At the LAK level, MgAl$_{2}$HfO$_{6}$ (space group P4/mmm) shows a hole mass (harmonic mean over directions) of 1.784 m_e. At the DFT-PBE level, anti-Ruddlesden-Popper Sr$_{4}$P$_{2}$O (+4.5% (001) biaxial strain) shows a hole mass (harmonic mean over directions) of 0.480 m_e and a mean in-plane stress, positive in tension of 4.043 GPa. According to PBE+D3, ZnSnS$_{3}$ (space group P3m1) (starting from the P3m1 structure) (remark: doubtful: the gap is so narrow that the bands may be inverted) has a hole mass (harmonic mean over directions) of 0.408 m_e. At the DFT-PBEsol level, Ga$_{7}$P$_{4}$As$_{3}$ (space group Cm) shows a hole mass (harmonic mean over directions) of 0.154 m_e. At the GLLB-SC level, ScIn$_{2}$GaN$_{4}$ (space group P3m1) shows a hole mass (harmonic mean over directions) of 0.620 m_e. According to DFT-PBE, half-Heusler LiMgP (space group F-43m) has a hole mass (harmonic mean over directions) of 0.392 m_e. According to DFT (r2SCAN), YAl3In2N6 (space group P3m1) has a hole mass (harmonic mean over directions) of 0.677 m_e. At the DFT-PBE level, HfSi$_{2}$Ge$_{3}$ (space group P3m1) (remark: doubtful: the gap is so narrow that the bands may be inverted) shows a hole mass (harmonic mean over directions) of 0.257 m_e. At the DFT-PBEsol level, CuAlS$_{2}$ (space group R-3m) (remark: doubtful) shows a hole mass (harmonic mean over directions) of 0.701 m_e. In the lab, CuAlS2 (I-42d) shows a hole mass of 1.1 m_e (single crystal, heavy holes, topmost valence band V1, from exciton translation mass 1.0-1.3, exciton reflectivity analysis). At the rev-vdW-DF2 level, Mo3WS8 (space group Pmm2) shows a hole mass (harmonic mean over directions) of 0.684 m_e. At the rev-vdW-DF2 level, Pb$_{4}$HgSeTe$_{4}$ (space group R3m) shows a hole mass (harmonic mean over directions) of 0.853 m_e. At the DFT (r2SCAN) level, HfSiN2O (space group P21) shows a hole mass (harmonic mean over directions) of 3.062 m_e, a shear modulus (Hill average) of 44.78 GPa, a Young's modulus (Hill average) of 114.6 GPa, a Poisson's ratio (Hill average) of 0.279 and a longitudinal speed of sound in a polycrystal of 5.216 km/s. At the optB88-vdW level, WSeTe (space group Cm) shows a hole mass (harmonic mean over directions) of 1.130 m_e. At the DFT (LDA) level, AgGaSSe (space group Cc) shows a hole mass (harmonic mean over directions) of 0.224 m_e. At the DFT (LDA) level, PbSbAsO6 (space group P-31c) (+2.4% biaxial strain in the (0001) plane) shows a hole mass (harmonic mean over directions) of 0.667 m_e, an energy relative to the unstrained cell of 13.91 meV/atom and a mean in-plane stress, positive in tension of 6.885 GPa. According to PBE+D3, ordered Ba$_{0.5}$Ca$_{0.5}$F$_{2}$ (space group R-3m) (+1.5% (11-20) biaxial strain) (remark: doubtful) has a hole mass (harmonic mean over directions) of 3.402 m_e.